Computed values

With GGA-PBEsol, we obtain for Er-doped tetragonal (P42/nmc) ZrO$_2$ with Er on 6.25% of cation sites and compensating vacancies on 1.56% of O sites (Zr$_{30}$Er$_2$O$_{63}$ SQS supercell, one configuration, matched to the polar phase's (111) plane at -2% biaxial strain, own lowest-energy orientation) (remark: not checked against measurements) a ⟨ε$_∞$⟩ of 5.48.
With rev-vdW-DF2//r²SCAN+rVV10, we obtain for the reaction In (adatom) + Si (top layer) → In (top layer) + Si (adatom) (an adatom's exchange into the top layer) on clean Si(001)-(2×1) under −3.0% biaxial strain (periodic surface cell, 2.22 nm²) (remark: not checked against measurements; its electronic state is in doubt) a reaction energy to the product, at the best site found of 0.93 eV.
With r2SCAN meta-GGA, we obtain for an O atom (bonded to 3 Ga; 3.27 Å from the defect) at interstitial H (charge +1; as a hydroxyl; nearest metals Ga at 2.4 Å, Ga at 2.6 Å, In at 2.7 Å, Ga at 2.9 Å and Ga at 3.6 Å) in amorphous In-Ga oxide (In:Ga = 1:5) (remark: such values missed their lab check; a learned potential made the glass) a ¹⁷O quadrupolar coupling constant C_Q of 4.70 MHz and an asymmetry η$_Q$ of the quadrupole coupling tensor of 0.72.
With r2SCAN meta-GGA, we obtain for wz-AlN with a cation-site La concentration of 33.3% ((0001) film, equibiaxial strain +3%, one SQS realization (Al$_{32}$La$_{16}$N$_{48}$), single polarization domain) (remark: not checked against measurements) a piezoelectric tensor element e33 of 1.51 C m⁻², a piezoelectric tensor element e31 of -0.60 C m⁻², a piezoelectric tensor element e15 of -0.65 C m⁻² and an effective e$_{31}$ of a clamped film of -1.26 C m⁻².
With ωB97X-D3(BJ), we obtain for the transition state of the gas-phase oxidative addition CuCp + NH3 → CuH(NH2)Cp (on the triplet potential energy surface) an imag. freq. (abs. value) of 1479 cm⁻¹, a Hirshfeld fragment charge (first reactant) of 0.22 e and a total spin population on the atoms of the first reactant of 1.21.
With r²SCAN ΔSCF on r²SCAN+rVV10 geometries, we obtain for a Xe atom (bonded to Ti of the surface) of reacted XeF2 (split into Xe (on Ti) and 2 × F (on Ti)) on clean (100)-oriented TiN surface (areal coverage of 0.86 per square nanometer) (remark: its lab check passed, but had no case like this; other products may be lower; the hole is probably overscreened in this small cell) a Xe 3d5/2 binding energy (referenced to the Fermi level, calibrated to one measured line) of 671.41 eV.
With LAK, we obtain for iridium germanide (IrGe$_4$) (space group P3$_1$21, No. 152) (r2SCAN-optimized geometry) a ρ₀λ product along a (constant mean free path approximation) of 115 ×10⁻¹⁶ Ω m², a ρλ along the c axis at constant λ of 23.3 ×10⁻¹⁶ Ω m² and a ρ·λ (constant-MFP model, with ρ taken as 3/Tr σ) of 49.7 ×10⁻¹⁶ Ω m².
Calculations on C on O's site in a stack of amorphous HfO2 and amorphous SiO2 between TiN(001) electrodes with 1.7 more O per nm² (2.1 Å from the outermost electrode plane at interface 1 (with a-HfO$_2$), site bonded to 2 Hf and 1 Ti, 8.6×10¹³ cm⁻²) with HSE06 hybrid DFT (remark: one site in one model; includes a wider rearrangement of the stack; not checked against measurements) yield a defect formation energy with E$_F$ fixed at the electrode's Fermi level and graphite and O$_2$ molecules as reservoirs of 6.97 eV.
With PBEsol at r²SCAN's lattice, we obtain for C in an interstitial position ($\mathrm{C_{i}}$) in β-Si$_3$N$_4$ (space group P6$_3$/m, No. 176) (charge +2, Cs symmetry, local vibrational mode: the 2nd highest of 2, in a phonon gap) (remark: its lab check passed, but had no case like this; the structure may be metastable in r2SCAN; may lie within the host's longitudinal optical band) a harmonic vibrational wavenumber of 739 cm⁻¹.
Calculations on a Ga-on-N antisite defect (GaN) in α-GaN (charge +1, spin 3/2, about C3v symmetry, nucleus: Ga with 3 N at 1.92 Å and 1 Ga at 2.34 Å, 2.34 Å from the atom with the most spin) with PBEsol on HSE06 geometries yield a ⁶⁹Ga quadrupole coupling constant of 35.2 MHz and an atomic spin population (Voronoi partitioning) of 0.177 electrons.
With PBE0-D3(BJ)//ωB97X-D3(BJ), we obtain for the gas-phase dissociation Cu(dmap) → Cu + dmap (dmap: 1-dimethylamino-2-propoxo) (remark: not checked against measurements) an energy required to break the bond at T = 0 K of 2.77 eV.
Calculations on the reaction SiCl4(g) + H* → SiCl3* + HCl(g) (exchange with a surface group; the two bonds swap partners) at a surface Si atom at a step's edge on hydrogen-terminated Si(001)-2×1 surface with SB steps in the non-rebonded configuration (periodic surface cell, 4.73 nm²) with ωB97M-V//r²SCAN+rVV10 (remark: not checked against measurements) yield an activation barrier relative to the adsorbed state of 2.81 eV, an apparent barrier referenced to separated reactants of 2.43 eV, an E$_a$,rev (from adsorbed products) of 1.85 eV and an overall reaction barrier, maximum energy rise from any state to a subsequent state, including product desorption of 2.81 eV.
With transition-state theory with Eckart tunneling on PBE0-D3(BJ)//ωB97X-D3(BJ), we obtain for the gas-phase oxidative addition Ir(C2H4)Cp + CH3CH2I → Ir(C2H4)(C2H5)CpI (remark: the same calculation in ωB97M-V missed its lab check on rates; may be far slower at low pressure; backside and radical paths weren't searched) a log10 k$_{HPL}$ at 100 °C (k in cm³/molecule/s) of -16.3, a log10 k$_{HPL}$ at 200 °C (k in cm³/molecule/s) of -16.1, a log10 k$_{HPL}$ at 300 °C (k in cm³/molecule/s) of -15.9 and a log10 k$_{HPL}$ at 400 °C (k in cm³/molecule/s) of -15.8.
Calculations on Hf(OEt)4 adsorbed on bare Cu2O(111) (0.81 intact molecules per nm²) with RPBE-D3//r²SCAN+rVV10 (remark: not checked against measurements; counts from the monomer, though the vapour can be largely dimers) yield an electronic adsorption energy ΔE$_{ads}$, exothermic negative of -3.50 eV.
With PBE0-D3(BJ)//ωB97X-D3(BJ), we obtain for the gas-phase dissociative ionization e⁻ + Ta(NtBu)Br3 → Ta(NtBu)Br2 + Br⁺ + 2 e⁻ (remark: not checked against measurements) a thermodynamic threshold (T = 0 K) of 16.01 eV.
Calculations on the gas-phase dissociative electron attachment e⁻ + AlMeBr → AlBr + CH3⁻ with CCSD(T)//ωB97X-D3(BJ) (remark: not checked against measurements) yield a thermodynamic threshold (T = 0 K) of 1.38 eV.